Calculated properties

Calculations on Ba₂MgAgAl₄ [C2/m] (+1.6% uniaxial strain along [010], other dimensions held) with DFT-HSE06 yield a N(E) within ~0.2 eV of EF of 0.493 states/eV per atom, an energy difference ΔE with respect to the unstrained lattice of 1.822 meV per atom and a σ (uniaxial, tension positive) of 1.257 GPa.
Calculations on ordered AlP₀.₂As₀.₈ [R-3m] (+3.6% uniaxial strain along [0001]) with vdW-DF-cx yield a N(E) within ~0.2 eV of EF of 0.340 states/eV per atom.
With HSE06+D3(BJ), we obtain for 2H-TaS2 [P63/mmc] (+2.4% uniaxial strain along [1-100], other dimensions held) a N(E) within ~0.2 eV of EF of 0.618 states/eV per atom, an energy difference ΔE with respect to the unstrained lattice of 7.253 meV per atom and a σ (uniaxial, tension positive) of 5.199 GPa.
Calculations on Ti3CoIr2Si3 [P3m1] with DFT-PBEsol yield a N(E) within ~0.2 eV of EF of 0.712 states/eV per atom.
Calculations on PtCo₂ [Fd-3m] (spins up-up-down-down) with DFT-r2SCAN yield a N(E) within ~0.2 eV of EF of 0.942 states/eV per atom and a highest spin magnetic moment among all atomic sites of 1.886 μ_B.
Calculations on Ga [R-3m] with DFT-r2SCAN yield a N(E) within ~0.2 eV of EF of 0.399 states/eV per atom, an elastic stiffness constant C11 of 56.83 GPa, an elastic stiffness constant C12 of 60.59 GPa, an elastic stiffness constant C13 of 55.20 GPa, an elastic stiffness constant C33 of 67.46 GPa and an elastic stiffness constant C44 of -13.41 GPa.
Calculations on Co₂AlSn₂ [P-3m1] (+2% biaxial strain in the (10-10) plane) with DFT-r2SCAN yield a N(E) within ~0.2 eV of EF of 0.341 states/eV per atom, an energy difference ΔE with respect to the unstrained lattice of 9.682 meV per atom and a direction-averaged in-plane stress σip (positive for tension) of 4.803 GPa.
Calculations on Ti₄FeAu₃ [P4/mmm] (-0.75% biaxial strain in the (110) plane) with DFT-PBEsol yield a N(E) within ~0.2 eV of EF of 1.120 states/eV per atom, an energy difference ΔE with respect to the unstrained lattice of 1.321 meV per atom and a direction-averaged in-plane stress σip (positive for tension) of -1.553 GPa.
With DFT-r2SCAN, we obtain for ordered LaZn₁.₅Cd₂.₅ [C2] a N(E) within ~0.2 eV of EF of 0.487 states/eV per atom.
With optPBE-vdW, we obtain for Cu6InSn [P-6m2] (+1.5% biaxial strain in the (0001) plane, other dimensions held) a N(E) within ~0.2 eV of EF of 0.320 states/eV per atom, an energy difference ΔE with respect to the unstrained lattice of 3.614 meV per atom and a direction-averaged in-plane stress σip (positive for tension) of 2.736 GPa.
Calculations on Hf₅Ta [P-62m] with HSE12s+SOC yield a N(E) within ~0.2 eV of EF of 0.887 states/eV per atom.
With DFT-r2SCAN, we obtain for Ga₂AlSb₃ [F222] a N(E) within ~0.2 eV of EF of 0.340 states/eV per atom.
Calculations on U₃Si₂Ge₂ [I4/mmm] with HISS yield a N(E) within ~0.2 eV of EF of 0.603 states/eV per atom.
Calculations on TaSe₂ [P4₂/mnm] with DFT-r2SCAN yield a N(E) within ~0.2 eV of EF of 0.481 states/eV per atom.
With rev-vdW-DF2, we obtain for In₂B₃N₄As [Imm2] (+3% biaxial strain in the (001) plane) (remark: doubtful: the k-mesh, or the interpolation on it, may be too coarse) a N(E) within ~0.2 eV of EF of 0.248 states/eV per atom.
Calculations on Ta3Ru [Pm-3n] with DFT-PBEsol yield a N(E) within ~0.2 eV of EF of 0.632 states/eV per atom, a G_VRH of 101.2 GPa, an E_Hill of 267.4 GPa, an elastic stiffness constant C11 of 473.8 GPa, an elastic stiffness constant C12 of 135.9 GPa and an elastic stiffness constant C44 of 70.92 GPa.